{"formula": "CrBO3", "sg": "R-3c", "case": "double counting: following, kelvin: 600", "xc": "r2SCAN+DMFT at 600 K, paramagnetic", "PM-state E_gap (DMFT) [eV]": 3.5, "largest long-lived local moment of the paramagnet along a single axis from dynamical mean-field theory [Bohr magnetons]": 2.95, "maximum DMFT instantaneous local moment √⟨m_z²⟩ [Bohr magnetons]": 3.08}
{"formula": "V6IrSi", "sg": "No. 200", "case": "double counting: fixed, kelvin: 600", "xc": "r2SCAN+DMFT at 600 K with a fixed double counting, paramagnetic", "PM-state E_gap (DMFT) [eV]": 0.0, "DMFT quasiparticle mass enhancement m*/mb": 1.20, "γ_DMFT per f.u. [mJ/(mol K²)]": 22.8, "largest long-lived local moment of the paramagnet along a single axis from dynamical mean-field theory [Bohr magnetons]": 0.15, "maximum DMFT instantaneous local moment √⟨m_z²⟩ [Bohr magnetons]": 1.82}
{"formula": "Sr3LaFe2Mo2O12", "sg": "No. 81", "case": "double counting: following, kelvin: 600", "xc": "PBEsol+DMFT at 600 K, paramagnetic", "PM-state E_gap (DMFT) [eV]": 0.0, "largest long-lived local moment of the paramagnet along a single axis from dynamical mean-field theory [Bohr magnetons]": 4.71, "maximum DMFT instantaneous local moment √⟨m_z²⟩ [Bohr magnetons]": 4.74}